{"formula": "BiCoO(PO4)", "sg": "P21/c", "xc": "DFT-HSE06", "calculated minimum vertical gap between the valence and conduction bands [eV]": 4.59, "calculated fundamental gap including spin–orbit effects [eV]": 4.18}
{"formula": "Ba3 Ir1 O6 Y1", "sg": "R-3c", "xc": "GW (G₀W₀@r2SCAN)", "calculated minimum vertical gap between the valence and conduction bands [eV]": 3.62, "renormalisation factor Z at the valence-band maximum": 0.76, "Z factor at the conduction band edge": 0.82, "calculated fundamental gap including spin–orbit effects [eV]": 3.40, "calculated Eg^dir (with SOC) [eV]": 3.45}
{"formula": "Br2 O11 Te4 Zr2", "sg": "P-1", "xc": "DFT-HSE06", "calculated minimum vertical gap between the valence and conduction bands [eV]": 3.77, "calculated fundamental gap including spin–orbit effects [eV]": 3.57, "calculated Eg^dir (with SOC) [eV]": 3.69}
{"formula": "Ce1 O2 Se1 Y1", "sg": "Cm", "xc": "DFT-HSE06", "calculated minimum vertical gap between the valence and conduction bands [eV]": 3.14}
{"formula": "Fe2 Nd2 O3 Se2", "sg": "I4/mmm", "xc": "DFT-HSE06", "remark": "4f levels left out", "calculated minimum vertical gap between the valence and conduction bands [eV]": 3.00}
{"formula": "Hf2 N2 O1", "sg": "P21/m", "xc": "DFT-HSE06", "calculated minimum vertical gap between the valence and conduction bands [eV]": 2.83, "calculated fundamental gap including spin–orbit effects [eV]": 2.26, "calculated Eg^dir (with SOC) [eV]": 2.81}
{"formula": "rubidium metatitanate (Rb2TiO3)", "sg": "Cmcm", "xc": "DFT-HSE06", "calculated minimum vertical gap between the valence and conduction bands [eV]": 5.23, "calculated fundamental gap including spin–orbit effects [eV]": 5.23}
{"formula": "ordered Mg0.5Cd0.5Se0.5S0.5", "sg": "P3m1", "xc": "GW (G₀W₀@r2SCAN)", "calculated minimum vertical gap between the valence and conduction bands [eV]": 2.95, "renormalisation factor Z at the valence-band maximum": 0.78, "Z factor at the conduction band edge": 0.81, "calculated fundamental gap including spin–orbit effects [eV]": 2.83, "calculated Eg^dir (with SOC) [eV]": 2.83}